Computed values

formula & space group & functional & remark & heat of formation [eV atom⁻¹] \\
\hline
AlO$_{4}$Ta & Cmmm, #65 & LAK & doubtful: it includes the strain energy of another functional's geometry & -3.2 \\
CdO$_{3}$Sn$_{2}$ & P4/nmm, #129 & rev-vdW-DF2 & - & -1.2 \\
ordered Hf$_{0.75}$Zr$_{0.25}$O$_{2}$ & P$\bar{4}$m2, #115 & SCAN & doubtful: it includes the strain energy of another functional's geometry & -3.9 \\
Al$_{2}$CoCu & P4/mmm, #123 & LDA & - & -0.5 \\